Computed values

compound	space group	method	result
KY₂CuS₄	Cmcm, #63	r2SCAN+rVV10	hole effective mass in the lightest direction 0.42 m0; effective hole mass mh* along the direction of largest mass 5.15 m0; splitting between the spin-up and spin-down valence band maxima 0.00 eV; splitting between the top two valence bands at the VBM 0.17 eV
Gd₃Mg₃In₂Pb (20-21)	P-62m, #189	r2SCAN+rVV10	surface energy per unit area 1.1 J/m2